LaScPtNiZn<sub>4</sub> (space group Amm2, orthorhombic)
functional: r²SCAN
average nearest-neighbor distance for scandium atoms: 2.679 angstrom